{"compound": "tetragonal PbTiO3", "space_group": "P4mm", "system": "at 8 GPa", "method": "DFT (PBE)", "remark": "doubtful", "electron effective mass [electron masses]": 0.73}
{"compound": "InB2P3", "space_group": "Cmcm, No. 63", "method": "DFT (PBEsol)", "remark": "doubtful", "density of states within about 0.4 eV of the Fermi level [states/eV per atom]": 0.267}
{"compound": "LiCo6P4", "space_group": "P-6m2", "method": "SCAN", "remark": "doubtful: it includes the strain energy of another functional's geometry", "formation energy [eV per atom]": -0.59}
{"compound": "ordered Mo0.75W0.25S2", "system": "2D sheet", "method": "GLLB-SC", "calculated band gap [eV]": 2.29}
{"compound": "rocksalt SrSe", "method": "DFT-LDA", "electron effective mass [electron masses]": 0.36}
{"compound": "Al4HgNiMn2", "space_group": "Pmmm, No. 47", "system": "in the Mn2NiZnAl4 lattice", "method": "DFT (PBE)", "mean distance to the nearest neighbour [Å]": 2.547, "mean distance from the Hg site to its 12 nearest neighbours [Å]": 2.763}
{"compound": "RhLaGe3", "space_group": "I4mm, No. 107", "method": "optB88-vdW", "density of states within about 0.2 eV of the Fermi level [states/eV per atom]": 0.333}
{"compound": "γ-GeTe", "space_group": "Pnma, No. 62", "method": "rev-vdW-DF2", "density [g/cm³]": 6.141, "mean distance to the nearest neighbour [Å]": 2.902, "lattice constant a [Å]": 12.00, "lattice constant b [Å]": 4.228, "lattice constant c [Å]": 4.268, "mean distance from the Te site to its 3 nearest neighbours [Å]": 2.913, "measured": "GeTe (R3m): density = 6.2 g/cm³"}
{"compound": "PbCa3", "space_group": "Pm-3m, No. 221", "method": "PET-OMat-S (machine-learned potential)", "volume [Å³ per atom]": 33.0}
{"compound": "Zr2HfN3", "space_group": "P21/m, No. 11", "method": "DFT (PBEsol)", "remark": "doubtful: it includes the strain energy of another functional's geometry", "formation energy [eV per atom]": -1.97}
{"compound": "Ni3SnPbS2", "space_group": "R-3m", "system": "+3% biaxial strain in the (0001) plane, other dimensions held", "method": "r2SCAN meta-GGA", "density of states within about 0.2 eV of the Fermi level [states/eV per atom]": 0.485, "energy relative to the unstrained cell [meV/atom]": 14.61, "mean in-plane stress, positive in tension [GPa]": 4.227}
{"compound": "SnPt2Co2Sb", "space_group": "R3m, No. 160", "method": "DFT (PBEsol)", "volume [Å³ per atom]": 18.2}